DFT results

ωB97X-D3(BJ) run on In(CH3)2(NH2) + NH3 → In(CH3)(NH2)2 + CH4 (gas-phase protonolysis) finished: d(In–N) of the new bond in the first product = 2.02 angstrom, In–N Mayer bond order in the first product (new bond) = 1.04, Hirshfeld partial charge on the In atom of the first product = 0.65 e, newly formed H–C bond distance in product 2 = 1.10 angstrom, H–C Mayer bond order in the second product (new bond) = 1.00